compound  symmetry  case  functional  remark  result
Ba$_{3}$Al(BO$_{3}$)$_{3}$  R-3  Nd$_\text{Ba}$  r2SCAN with HSE06 band edges  -  non-4f unpaired-electron count for net charge +1 0.00; non-4f unpaired-electron count for net charge 0 1; non-4f unpaired-electron count for net charge -1 0.00
Ca$_{4}$MgSi$_{2}$N$_{6}$  Fddd  Nd$_\text{Ca}$, at (x, y, z) = (0.12, 0.12, 0.29), Wyckoff 16g  r2SCAN with HSE06 band edges  further charges may be stable  non-4f unpaired-electron count for net charge +1 0.00; non-4f unpaired-electron count for net charge 0 1